* WN [P63mc], (10-10) surface, 5.1 Å film: DFT (PBEsol) (remark: doubtful) density of states within about 0.4 eV of the Fermi energy 0.808 states/eV per atom